[Ru(C2H4NO2)(H2O)4]²⁺(aq) (octahedral, doublet, ligand bound by 1 O on N and 1 carbonyl O, protonated at amide N; ligand, in any protonation state: acetohydroxamate) was studied in B3LYP-D4/C-PCM with 12 explicit outer waters, where its mean bond length from Ru to the ligand's O on N equals 1.947 Å, its mean bond length from Ru to the ligand's carbonyl O equals 2.058 Å, its average Ru–O distance to the coordinated water molecules equals 2.081 angstrom, its count of donated hydrogen bonds to outer-sphere water equals 9 and its n_HB accepted from outer-shell waters equals 3.